DFT results

We ran r²SCAN on K interstitial migration in alpha-quartz silica (path: the lowest for long-range travel along one line, charge +1) (remark: not checked against measurements) and found that its E_mig is 0.06 eV. When Ge cluster model GeH(GeH₃)₂-GeH₃ undergoing Ge-Ge oxidation by HO₂⁻ in water (single-step oxidation in 1 M etchant, 3 extra water molecules treated explicitly) is calculated with LC-ωPBE-D3(BJ)/SMD//B3LYP-D4 (remark: this method missed its lab check; ωB97M-V's barriers for Ge and SiGe are far above those from measured etch rates), the activation free energy at 25 °C (largest rise from the reactants or any earlier minimum) is 150.8 kJ mol⁻¹ and the lg(k/s⁻¹) per bond from Eyring theory at 25 °C and c(etchant) = 1 mol/L is -13.6. We ran HSE06 on r2SCAN geometries on a Ga atom (neighbours O at 1.80, 1.84, 1.84 and 1.88 Å; nearest metal Ga at 2.95 Å; 2.62 Å from the defect) at interstitial H (charge 0; as H on metal; nearest metals Ga at 2.1 Å, Ga at 2.5 Å, In at 2.5 Å, Ga at 2.6 Å and Ga at 3.1 Å) in amorphous indium gallium oxide with an atomic In:Ga ratio of 1:2 (remark: a learned potential made the glass; this method's Ga and In couplings were 30 to 70% too small in two measured radicals; the isotropic part lacks core polarization; this form is never the stable one in HSE06) and found that its isotropic hyperfine coupling a_iso of gallium-69 is -20.6 MHz, its smallest-magnitude principal component of the ⁶⁹Ga HFC tensor is -20.2 MHz, its intermediate-magnitude ⁶⁹Ga A-tensor principal component is -20.6 MHz and its principal ⁶⁹Ga hyperfine coupling constant of largest magnitude is -21.0 MHz. When the gas-phase ion-pair formation e⁻ + nPrSH → CH3CH2CH2S⁺ (rearranged) + H⁻ + e⁻ (parent molecule: 1-propanethiol) is calculated with ωB97M-V//ωB97X-D3(BJ) (remark: not checked against measurements), the reaction threshold energy from thermochemistry at 0 K is 9.79 eV. When grain-boundary P in fcc Cu (Σ17 symmetric tilt, (410) plane, [001] axis) (solute at the Cu site with the most free volume, 1 atom per 0.79 nm²) is calculated with r²SCAN (remark: this method missed its lab check), the solute binding energy relative to a substitutional site in bulk Cu, negative if bound is 0.00 eV. We ran binary-encounter-Bethe (BEB) theory on Hartree-Fock orbitals with an ωB97M-V threshold on gaseous GaMe2Cl (name: chlorodimethylgallium) (remark: not checked against measurements) and found that its total EI cross section (12 eV) is 0.247 Å², its total EI cross section (15 eV) is 1.43 Å², its total EI cross section (20 eV) is 4.32 Å², its total EI cross section (30 eV) is 8.14 Å², its total EI cross section (50 eV) is 11.3 Å² and its total EI cross section (70 eV) is 11.9 Å². When the band of the Mo-O stretch of O bonded to two Hf and Mo (one mode per cell) at the reacting site after the step MoO2Cl2 → MoO2Cl* + Cl* on pristine m-HfO₂(1̄11) surface (1.3 nm² supercell) is calculated with GGA-PBEsol (remark: the product may have lower forms), the bond length averaged over the stretching bonds is 1.847 Å. When a silicon vacancy close to the Si(001)/HfO₂ interface (1.7 Å into the Si from interface 1, the upper (001) face of Si against HfO2, at a site bonded to 4 Si, Fermi level at the VBM of Si, against Si) is calculated with r²SCAN (remark: one site in one model; includes a wider rearrangement of the stack; not converged with the cell's size; not checked against measurements), the formation energy of the defect with charge q = +2 is 2.71 eV and the formation energy of the defect with charge q = +1 is 2.67 eV. We ran r2SCAN+rVV10 on the (111) surface of polar orthorhombic (Pca21) ZrO2 (polar axis c, with water at a chemical potential of -1.0 eV from a free molecule's energy at 0 K, lowest termination found, mean of both sides, with H⁺ taken off on the polarization's positive face and H⁺ added on its negative one) (remark: not checked against measurements) and found that its water coverage is 6.6 H2O per nm². We ran HSE on an O atom (bonded to 1 Si at 1.72 Å and 2 Al at 1.83 to 1.85 Å; 4.2 Å from the defect's centre; 1.3 Å into the amorphous Al2O3 from the interface) at an O vacancy with added F (charge -1; 1.1 Å into the amorphous Al2O3 from the interface) in a stack of a-Al₂O₃ on a-SiO₂ (remark: one small model of the interface; atoms move off their sites) and found that its IAO partial charge on O in the ground state is -0.88 e. When one CH4 molecule in porous organosilicate glass (SiCOH) with a CH3:Si ratio of 2:3 (Si₂₇C₁₈O₄₅H₅₄ model) (at one cell's lowest site, centred 2.9 Å from the nearest atom of the undisturbed glass, closest contacts H to H 2.53 Å and H to H 2.56 Å, at rest) is calculated with r2SCAN+rVV10 (remark: the glass is a bond-switching model), the atoms-in-molecules (AIM) net molecular charge is -0.01 e, the maximum intramolecular bond length d_max is 1.093 Å, the maximum displacement d_max of any glass atom is 0.17 Å and the glass-network distortion energy ΔE_dist is 0.00 eV. We ran r2SCAN+rVV10 on wurtzite-structure Al₀.₆₇Sc₀.₃₃N containing 8.33 at.% magnesium and 8.33 at.% silicon relative to total cations (fully relaxed Al₂₄Sc₁₆Si₄Mg₄N₄₈ supercell, one special quasi-random structure) and found that its unit-cell volume per cation site is 23.13 Å³, its c/a is 1.528 and its average internal parameter u is 0.3953. When the aqueous reaction H3PO4 + [Ga(OH)3(NH2)]⁻ → NH3 + [P(O)(OH)2(OGa(OH)3)]⁻ (non-ionized species at 1 mol·L⁻¹ in pure water, solvent not modeled explicitly) is calculated with DLPNO-CCSD(T)/CBS//B3LYP-D4 plus ωB97M-V/SMD solvation (remark: checked against only a few measurements), the ΔG of reaction (25 °C) is -102.4 kJ mol⁻¹. We ran rev-vdW-DF2 on CH₃C(CH)NCHCHNC(CH₃)CH₃(a) → CH₃C(CH)NCHCHNC(CH₂)CH₃(a) + H(a) on NiAl(110)-Al/Ni and found that its stretched C-H bond length in the TS geometry (bond breaking) is 1.72 Å, its modulus of the imaginary harmonic frequency of the transition structure on a rigid slab is 745 cm⁻¹, its Bader charge on the adsorbate in the transition state (net) is -2.08 e and its ZPE correction to Ea,fwd is -0.18 eV. We ran B2GP-PLYP-D3(BJ)//ωB97X-D3(BJ) on homolytic cleavage of the Ca–S bond in gaseous CaS (remark: not checked against measurements) and found that its dissociation energy at 0 K is 3.19 eV. We ran transition-state theory on r2SCAN+rVV10 (no better than guessing on published processes) on the initial uptake of MoCl5 after the inhibitor pyridine (100 Pa; a layer with a one-molecule gap in each cell wherever it stays) on bare Mo(110) vs. methylated a-SiO₂ as a SiOCH model (2.8 nm⁻² Si-CH₃, 1.4 nm⁻² OH) (under 10 Pa of precursor) (remark: this method missed its lab check on sticking probabilities; first steps on ideal surfaces, not a film's selectivity; one patch of a glass that a learned potential made; the slab may have a lower form; this approach missed its lab check on selectivity; uptake on Mo(110) may be too high) and found that its lg of the substrate-to-substrate uptake rate ratio, Mo(110) divided by SiOCH, T = 250 °C is 3.3, its lg of the substrate-to-substrate uptake rate ratio, Mo(110) divided by SiOCH, T = 400 °C is 3.7 and its lg of the substrate-to-substrate uptake rate ratio, Mo(110) divided by SiOCH, T = 550 °C is 3.8.